Simulation summary

compound, symmetry, system, functional, remark, result
orthorhombic ScSi, #63, "native Si interstitial, most favourable hollow-site position identified, excluding dumbbell configurations", r2SCAN + dilute-defect thermodynamics, not checked against measurements, effective (Arrhenius) formation energy at 300 °C (stoichiometric crystal) 3.33 eV; effective (Arrhenius) formation energy at 300 °C (0.2 at.% excess Sc) 5.45 eV; effective (Arrhenius) formation energy at 300 °C (0.2 at.% excess Si) 1.84 eV
the gas-phase dissociative electron attachment e⁻ + SiH2F → SiHF + H⁻, -, -, B2GP-PLYP-D3(BJ)//ωB97X-D3(BJ), not checked against measurements, thermochemical threshold energy at 0 K 1.97 eV
rutile-structured TiO2 with 1 magnesium substituted for titanium and 1 missing oxygen atom per 8 formula units, -, "lowest-energy arrangement considered, 0% biaxial epitaxial strain, (110) film, space group Cm, No. 8, ideal rutile axes ordered a ≤ b", r2SCAN+rVV10, not checked against measurements; for one orientation of the dopants, lattice constant a 4.599 Å; lattice constant b 4.599 Å; lattice constant c 2.982 Å; volume per formula unit 31.53 Å³; largest deviation of a cell angle from 90° 1.5 degrees
molecular H2 interstitial defect in amorphous InZnO (In/Zn = 1/5), -, averaged over sites neighbouring voids, HSE06 + transition-state theory with r2SCAN prefactors, a learned potential made the glass; not checked against measurements, "log10 of the lowest-barrier hop's rate per second (charge 0, from H2 to one H on metal and a hydroxyl, at 100 °C) 6.4; log10 of the lowest-barrier hop's rate per second (charge 0, from H2 to one H on metal and a hydroxyl, at 250 °C) 8.0; log10 of the lowest-barrier hop's rate per second (charge 0, from H2 to one H on metal and a hydroxyl, at 400 °C) 8.9"
"a-Al2O3, surface OH number density = 7.2 per nm²", -, "etch step *Al + *OH + HF(g) + H2O(g) → *Al-F + H2O(g) + H2O(g) (HF turning OH into H2O, with H2O as the proton's relay), 1.11 nm² surface cell", rev-vdW-DF2//r2SCAN+rVV10, "not checked against measurements; a lower path may exist; one patch of a glass that a learned potential made; the surface is metastable, as it has a lower form", activation barrier (from the adsorbed state) 0.51 eV; transition-state energy (relative to the separated reactants) -1.00 eV; reverse barrier (from the adsorbed products) 0.42 eV
the reaction Co(acac)2(g) + H2(g) → Co(s) + 2 CH3CCH(g) + C2H4(g) + 2 CO(g) + 2 H2O(g), -, acac: acetylacetonate, optB88-vdW//rev-vdW-DF2, "this method missed its lab check, putting depositions too far uphill", electronic reaction energy 6.16 eV; reaction free energy with each gas at 1 bar (200 °C) 1.78 eV; reaction free energy with each gas at 1 bar (300 °C) 0.93 eV; reaction free energy with each gas at 1 bar (400 °C) 0.09 eV
the reaction MoF6* + H* → MoF5* + HF* on Mo(110) precovered with 5.3 H per nm², -, 1.12 nm² cell, harmonic transition-state theory on r2SCAN+rVV10//rev-vdW-DF2, "the same calculation in rev-vdW-DF2 missed its lab check on clean surfaces' barriers; only an estimate, as no saddle converged; may be too fast, as any rise to the separated fragments isn't counted; further bonds break past the saddle", "log10 of the forward rate constant in s⁻¹ (200 °C, per site at unit coverages) 3.7; log10 of the forward rate constant in s⁻¹ (300 °C, per site at unit coverages) 5.4; log10 of the forward rate constant in s⁻¹ (400 °C, per site at unit coverages) 6.6"
AlH(CH3)2Br* → AlH(CH3)Br* + CH3* reaction on aluminum-terminated γ-TiAl(110), -, -, optB88-vdW//rev-vdW-DF2, the same calculation in rev-vdW-DF2 missed its lab check; a bond is so stretched that an adsorbate may be little more than its pieces; further bonds break past the saddle, activation barrier from the adsorbed reactant 0.26 eV
the gas-phase dissociation Mo(O2CH) → Mo + O2CH, -, -, r2SCAN-D4//ωB97X-D3(BJ), not checked against measurements, bond dissociation energy at 0 K 3.40 eV
L12 GaPt3, -, r2SCAN-optimized geometry, PBEsol + Boltzmann transport with a constant relaxation time, the same calculation in r2SCAN missed its lab check on Hall coefficients for a constant mean free path; the lattice has imaginary phonons at 295 K in one or more functionals, ordinary weak-field Hall coefficient at 295 K (negative if electron-like) 0.148 ×10⁻¹⁰ m³/C
non-crystalline SiO2 with 4.1 surface OH groups per square nanometer, -, "H2 adsorbed on a full inhibitor layer of butylphosphonic acid (bound by BuPO3H2 + OH* → PC4H10O3* + H2O; 3.4 per nm²), supercell area 1.45 nm², p_gas = 10 Pa", transition-state theory on HSE06-D3(BJ)//r2SCAN+rVV10, r2SCAN+rVV10 missed its lab check on layers' densities and losses; one patch of a glass that a learned potential made; the slab has a lower form, "log10 of the equilibrium fractional coverage by the intact molecule, ignoring reactions (250 °C) -7.7"
ScF3(100) surface at its five-coordinated site, -, "reaction Sc(NH3)* + 3 F* → Sc vacancy + ScF3(NH3)(g) at a top Sc atom (originally bonded to 5 F), 1.62 nm² surface cell", ωB97M-V//r2SCAN+rVV10, not checked against measurements; the vacancy's form may be peculiar to r2SCAN+rVV10, desorption energy of the etch product 5.81 eV
isolated Ru adatom on F-terminated TiN(111) (a full F monolayer in place of the next N layer), -, -, r2SCAN+rVV10, this method missed its lab check on metal adatoms; an idealized termination, adsorption energy from the free atom (negative if bound) -2.599 eV
amorphous In-Ga-Zn-O (In:Ga:Zn = 4:2:3), -, "In atom (bonded to 5 O; to 6 O without the defect; 2.55 Å from the defect) at an O vacancy holding one H (charge +1; as H on metal; the missing O was bonded to 1 In, 1 Ga and 1 Zn; nearest metals Ga at 1.9 Å, Zn at 2.3 Å, In at 2.6 Å, Zn at 3.0 Å and In at 3.5 Å)", r2SCAN, "such values missed their lab check, which had only other elements; a learned potential made the glass; the sign means little, as η is near 1", quadrupole coupling C_Q of ¹¹⁵In -172 MHz; field-gradient asymmetry η 0.91
rhombohedral YOF, R-3m, Ga on Y's site, r2SCAN with HSE06 band edges, -, zero phonon line (hole capture at charge -2) 4.76 eV; relaxation energy (hole capture at charge -2) 1.73 eV; mean phonon energy (hole capture at charge -2) 43 meV; lower bound on the Huang Rhys factor (hole capture at charge -2) 40.1; classical barrier to nonradiative capture (hole capture at charge -2) 1.33 eV; emission width at 300 K (hole capture at charge -2) 0.78 eV
"layered hexagonal phase of AlN with an indium cation fraction of 41.7%, constrained to stay flat", -, "0 GPa, Al28In20N48 quasirandom supercell, single configuration", r2SCAN+rVV10, -, effective coordination number of Al 4.1; mean bond length of Al 1.960 Å; effective coordination number of In 4.4; mean bond length of In 2.162 Å; effective coordination number of N 4.0; mean bond length of N 2.023 Å
gaseous Fe(CO)3(NMe3), -, name: tricarbonyl(trimethylamine)iron, ωB97X-D3(BJ), -, zero-point energy 4.013 eV
"c-CeO2(100) (fluorite, Fm-3m, free-standing slab, 3 cation layers)", -, clean slab, r2SCAN+rVV10, not checked against measurements, "mean cation Bader charge in cation layer 1 (counted from the surface, mean of both faces) 2.33 e; mean cation Bader charge in cation layer 2 (counted from the surface, mean of both faces) 2.38 e"
"MFM capacitor at V = 0 (film: Pca21 ZrO2 (111), both electrodes: Ru (0001))", -, "6 cation planes thick, hcp Ru strained to fit the film, abrupt single-domain model, polarization counted from cubic fluorite, polarized from bottom to top, with one O vacancy in the outermost layer at the bottom interface, one per 46 Å², neutral cell", r2SCAN+rVV10, not checked against measurements, distance from the emptied site to the nearest Zr (after relaxation) 2.04 Å; distance from the emptied site to the nearest Ru (after relaxation) 1.80 Å; distance from the emptied site to the nearest O (after relaxation) 2.20 Å
gas-phase reaction Hf(CH3)2Cp2 + cyclo[OSiH2OSiH2] → Hf(OSiH2OSiH2(cyclo[CHCHCHCHCH]))(CH3)2Cp, -, second reactant: a molecular model of a siloxane ring of two Si; surface modeled: silica, PW6B95-D3(BJ)//ωB97X-D3(BJ), not checked against measurements, "activation enthalpy at 298 K (from separated reactants, singlet path) 67.5 kJ/mol"
wurtzite GaN with Gd on 8.33% of the cation sites, -, "(0001) film at -3% biaxial strain, one quasi-random Ga44Gd4N48 cell, single domain", r2SCAN+rVV10, this method missed its lab check, "piezoelectric constant d33,f of a clamped film (along its normal) 1.33 pm/V"
reaction cyclo[C(C(C)(CH2))CCC(CH2)CHCH]* → cyclo[C(CH2)CCCCHCH]* + CH2CC* on Ru(10-15), -, -, rev-vdW-DF2, -, C-C distance in the transition state (breaking bond) 2.12 Å; magnitude of the transition state's imaginary frequency (rigid slab) 445 cm-1; net Bader charge on the adsorbate in the transition state -1.73 e; zero-point correction to the forward barrier -0.08 eV
"Ti(C6H6)2/C54-TiSi2(111) (Si-terminated, Si precoverage 15.4 nm⁻²)", -, surface cell area 1.82 nm², rev-vdW-DF2, this method missed its lab check on clean surfaces; the surface itself rearranges; the layer is metastable, adsorption energy (negative if bound) -1.54 eV; change in adsorption energy from the clean surface (positive if weaker) -0.49 eV
clean Si(001)-2×1, -, "reaction GeH4(g) → GeH3* + H* (dissociative adsorption; GeH3 goes to the Ge atom and H to the Si atom) at neighbouring atoms of two dimers in one row (bare Si and bare Ge), 2.36 nm² cell", r2SCAN+rVV10, not checked against measurements, adsorption energy before reaction (negative if bound) -0.46 eV
gaseous GeS2, -, name: germanium disulfide, ωB97M-V//ωB97X-D3(BJ), -, vertical ionization energy 10.07 eV
vapor-phase exchange reaction of InCl3 with SiH3N(CH3)2 yielding In(N(CH3)2)Cl2 and SiH3Cl, -, -, CCSD(T)//ωB97X-D3(BJ), not checked against measurements, reaction enthalpy at 298 K 38.8 kJ/mol
SiC, F-43m, "interstitial Na at the coherent twin boundary on (111), a rotation twin, charge +1", r2SCAN, -, Bader charge of Na (on the lowest site in the fault) 0.75 e; distance from Na to its nearest atom (on the lowest site in the fault) 2.088 Å; Bader charge of Na (far from the fault) 0.73 e; distance from Na to its nearest atom (far from the fault) 1.988 Å
amorphous In-Ga-Zn-O (In:Ga:Zn = 1:2:1), -, "O atom (bonded to 2 Ga; 3.40 Å from the defect) at interstitial H (charge -1; as a hydroxyl; nearest metals Ga at 2.3 Å, Zn at 2.3 Å, In at 2.6 Å, Ga at 2.8 Å and Ga at 3.0 Å)", HSE06 on r2SCAN geometries, "such values missed their lab check; a learned potential made the glass; it may ionize in a larger cell; metals trap two of the electrons, and in HSE06 such forms are almost never as stable as charge +1", quadrupole coupling C_Q of ¹⁷O -5.80 MHz
amorphous In-Ga-Zn-O (In:Ga:Zn = 1:3:6), -, "Ga atom (with a share of the trapped electrons; neighbours O at 1.86, 1.89 and 1.90 Å; nearest metal Ga at 2.51 Å; 1.67 Å from the defect) at an O vacancy (charge 0; the missing O was bonded to 1 In, 2 Ga and 1 Zn; nearest metals Ga at 1.7 Å, Ga at 1.7 Å, Zn at 1.8 Å, In at 2.7 Å and Ga at 3.2 Å)", LAK ΔSCF on r2SCAN geometries, not checked against measurements; a learned potential made the glass, core-level Ga 2p binding-energy shift (relative to its element's mean in the defect-free film) 0.07 eV
β-Si3N4(0001) functionalized with 6.0 NH2 and 6.0 NH per square nanometer, -, "reaction N-H* + AlMe2(OiPr) → N-AlMe2* + iPrOH (first ligand exchange), 1.50 nm² supercell", HSE06-D3(BJ)//r2SCAN+rVV10, -, "lowest unoccupied level of the slab (after the step, with any gaseous product gone, relative to vacuum) -0.90 eV"
"Al,Ce-codoped polar orthorhombic (Pca2_1) Hf0.5Zr0.5O2 with Al on 12.5% and Ce on 6.25% of the cation sites and compensating vacancies on 3.12% of the O sites", -, "unstressed, one Hf13Zr13Al4Ce2O62 special quasi-random structure, single-domain, long axis labelled 1, positive 3 along the polarization relative to the fluorite parent phase", PBEsol, not checked against measurements, elastic constant C44 63 GPa; elastic constant C55 50 GPa; elastic constant C66 80 GPa
amorphous In-Ga-Zn-O (In:Ga:Zn = 1:1:4), -, "O atom (bonded to 3 In and 1 Zn at 2.01 to 2.21 Å), pristine, quenched model 4", r2SCAN, such values missed their lab check; a learned potential made the glass, quadrupole coupling C_Q of ¹⁷O 1.66 MHz; field-gradient asymmetry η 0.60